Calculated properties

DFT-HSE06 predicts that orthorhombic Zn$_4$SSe$_3$ (Pmm2, No. 25) has an energy of formation of -0.89 eV/atom.
DFT-r2SCAN predicts that triclinic LiHg$_2$TlTe$_4$ (P1, No. 1) (remark: doubtful: it includes the strain energy of another functional's geometry) has an energy of formation of -0.39 eV/atom.
DFT-PBEsol gives Ti5Al6 (Cmmm) an energy of formation of -0.35 eV/atom.
mBEEF gives Rb4RuO4 (C2/m) (remark: doubtful: it includes the strain energy of another functional's geometry) an energy of formation of -1.38 eV/atom.
BEEF-vdW gives monoclinic Co$_2$Cu$_2$Ni$_3$ (Cm, No. 8) (remark: doubtful: it includes the strain energy of another functional's geometry) an energy of formation of 0.10 eV/atom.
SevenNet-0 (machine-learned potential) predicts that tetragonal BaLa$_5$O$_8$ (I$\bar{4}$, No. 82) has an energy of formation of -3.18 eV/atom.
DFT-PBEsol gives Eu6Pt2Au (P-31m) an energy of formation of -0.62 eV/atom.
rev-vdW-DF2 gives HfSbTe4 (C2) an energy of formation of -0.39 eV/atom.
DFT-r2SCAN gives hexagonal Lu$_6$PtIn$_2$ (P$\bar{6}$2m, No. 189) an energy of formation of -0.62 eV/atom.
MS-B86bl predicts that orthorhombic Cu$_3$InSb$_2$ (Cmcm, No. 63) (remark: doubtful: it includes the strain energy of another functional's geometry) has an energy of formation of -0.03 eV/atom.
SevenNet-0 (machine-learned potential) predicts that cubic Ag$_3$SO$_4$F (P$\bar{4}$3m, No. 215) has an energy of formation of -0.91 eV/atom.
DFT-HSE06 gives BaCaSb (P4/nmm) an energy of formation of -0.93 eV/atom.
SCAN predicts that La4PtSe3 (Cmmm) (remark: doubtful: it includes the strain energy of another functional's geometry) has an energy of formation of -2.01 eV/atom.
DFT-r2SCAN predicts that tetragonal Zr$_4$FeGa (P4/mcc, No. 124) has an energy of formation of -0.23 eV/atom.
rSCAN predicts that CdSe (P63/mmc) (started as NiAs type) (remark: doubtful: it includes the strain energy of another functional's geometry) has an energy of formation of -0.61 eV/atom. Measurements on CdSe (P63mc) find a formation enthalpy of -144.8 kJ/mol.
DFT-HSE06 predicts that hexagonal TiCr$_2$AlC$_2$ (P6$_3$/mmc, No. 194) (remark: doubtful: it includes the strain energy of another functional's geometry) has an energy of formation of -0.28 eV/atom.
DFT-r2SCAN predicts that tetragonal Hf$_3$Ta$_2$C$_3$N$_2$ (I4/mmm, No. 139) has an energy of formation of -1.29 eV/atom.
PET-OMat-S+D3(BJ) (machine-learned potential) predicts that rhombohedral AlInSe$_3$ (R3m, No. 160) has an energy of formation of -0.63 eV/atom.
RPA@r2SCAN predicts that RbZnP (P-6m2) has an energy of formation of -0.55 eV/atom.
DFT-r2SCAN gives trigonal Co$_3$Ag$_6$Sn$_2$Bi (P3m1, No. 156) an energy of formation of 0.27 eV/atom.
vdW-DF2 gives hexagonal SrAgZn (P$\bar{6}$2m, No. 189) (remark: doubtful: it relaxed to a cell whose proportions differ from the given one's by over 8%) an energy of formation of -0.42 eV/atom.
r2SCAN+rVV10 gives FePb2C6P6 (P-3) an energy of formation of 1.05 eV/atom.
DFT (LDA) gives hexagonal Sc$_3$Ir$_2$Cd$_3$ (P$\bar{6}$2m, No. 189) an energy of formation of -0.62 eV/atom.
DFT-r2SCAN gives W5Cr4 (I4/mmm) an energy of formation of 0.20 eV/atom.
SevenNet-0 (machine-learned potential) predicts that hexagonal PuF$_3$ (P6$_3$/m, No. 176) has an energy of formation of -3.65 eV/atom. In the lab, PuF3 (P-3c1) shows a formation enthalpy of -375 kcal/mol (298 K).
BEEF-vdW predicts that MoPt3Se8 (C2/m) (remark: doubtful: it includes the strain energy of another functional's geometry) has an energy of formation of -0.27 eV/atom.
PET-OMat-S (machine-learned potential) gives rhombohedral Mg$_2$Zn$_5$S$_5$Se$_2$ (R3m, No. 160) an energy of formation of -0.95 eV/atom.
DFT-r2SCAN predicts that Y5Pt4 (C2/m) has an energy of formation of -1.23 eV/atom.
DFT (LDA) predicts that BaCu2O3 (Cmmm) (remark: doubtful: it includes the strain energy of another functional's geometry) has an energy of formation of -1.56 eV/atom.
DFT-r2SCAN gives orthorhombic Mn$_2$Ni$_3$Au$_3$ (Pmmm, No. 47) an energy of formation of -0.18 eV/atom.
PET-OMat-S (machine-learned potential) predicts that cubic Pd$_7$Si (Fm$\bar{3}$m, No. 225) has an energy of formation of -0.21 eV/atom.
DFT-r2SCAN gives SrBa4Se4S (Immm) an energy of formation of -2.38 eV/atom.